{"compound": "PrHSe", "space_group": "P6_3/mmc, No. 194", "method": "r2SCAN meta-GGA", "V/N [Å^3/atom]": 19.1}